Calculated properties

We ran r2SCAN meta-GGA on ZrNbC₂ (space group R3̄m, No. 166) and found that its ΔEf is -0.84 eV/atom.
When RaNiSi (space group Pnma, No. 62) is calculated with r2SCAN meta-GGA, the ΔEf is -0.38 eV/atom.
When CeB₂C (space group R3̄m, No. 166) is calculated with r²SCAN+rVV10, the ΔEf is -0.61 eV/atom.
When ZrAu₂ (space group I4/mmm, No. 139) is calculated with r2SCAN meta-GGA, the ΔEf is -0.64 eV/atom.
We ran r2SCAN meta-GGA on Ra₃AcRhO₆ (space group R3̄c, No. 167) and found that its ΔEf is -2.51 eV/atom.
When thallium oxychloride (space group R3̄m, No. 166) is calculated with r²SCAN+rVV10, the ΔEf is -0.89 eV/atom.
We ran r2SCAN meta-GGA on BaTiF6 (space group R-3m) and found that its ΔEf is -3.97 eV/atom.
We ran r2SCAN meta-GGA on SrAl2S4 (space group I4/m) and found that its ΔEf is -1.61 eV/atom.
We ran r2SCAN meta-GGA on Ti₄Ge₂N₃ (space group P6₃/mmc, No. 194) and found that its ΔEf is -1.39 eV/atom.
When CuBS2 (space group Pna21) is calculated with r2SCAN meta-GGA, the ΔEf is -0.44 eV/atom.
We ran r2SCAN meta-GGA on BaPtP (space group P2₁3, No. 198) and found that its ΔEf is -1.26 eV/atom.
We ran r2SCAN meta-GGA on Na3TbCl6 (space group P-31c) and found that its ΔEf is -2.31 eV/atom.